| formula | space group | system | functional | remark | γ_surf [J/m^2] |
|---|---|---|---|---|---|
| AlLiRb2H6 | No. 225 | (1 1 0) facet, film 5.6 angstroms in thickness | HISS | doubtful: it includes the strain energy of another functional's geometry | 0.3 |
| Sc3Te2Se2 | C2/m | (110) surface, 11.1 Å film | r²SCAN+SOC | doubtful: it includes the strain energy of another functional's geometry | 0.6 |